With one-shot HSE06 on r²SCAN+rVV10 orbitals and geometries, we obtain for a freestanding (101)-oriented Hf0.5Zr0.5O2 thin film 8 cation layers thick, cut from the ferroelectric orthorhombic Pca2_1 phase (polarization along c, Hf and Zr on alternating planes, (1×2) surface cell of 74 Å² with 3 OH⁻ bound to the positive side and 3 H⁺ to the negative side) (remark: not checked against measurements) an energy of the parent bulk crystal relative to the bulk monoclinic (P21/c) phase of 66.1 meV per cation.
Calculations on a freestanding (011)-oriented HfO2 thin film 8 cation layers thick, cut from the ferroelectric orthorhombic Pca2_1 phase (polar c axis, coverage of 1 H2O per 37 Å² on each face) with LDA on r²SCAN+rVV10 geometries (remark: not checked against measurements) yield an energy of the parent bulk crystal relative to the bulk monoclinic (P21/c) phase of 48.6 meV per cation.
With PBEsol on r²SCAN+rVV10 geometries, we obtain for a freestanding (110)-oriented tetragonal ZrO2 (P42/nmc) thin film with a thickness of 3 cation layers (Miller indices referred to a 3.6 × 3.6 × 5.2 Å cell, clean surface) (remark: not checked against measurements) an energy of the parent bulk crystal relative to the bulk monoclinic (P21/c) phase of 78.7 meV per cation.